Simulation summary

Q: What does r2SCAN+rVV10 give for SnGaKTe3 (Cmcm)?
A: The perceptual lightness L* is 67, the a* is 1, the CIELAB b* is -2 and the C* is 2.

Task: estimate the r²SCAN result for Ca3Ga4Ge2 (P-62m).
Answer: perceptual lightness L* 83, a* -1, CIELAB b* 0.00 and C* 1

Task: estimate the r²SCAN result for Ag7Pt3 (C2/m).
Answer: perceptual lightness L* 81, a* 2, CIELAB b* 6 and C* 6

Task: estimate the r²SCAN result for gamma''-NbNi3 (I4/mmm).
Answer: perceptual lightness L* 82, a* -1, CIELAB b* -2 and C* 2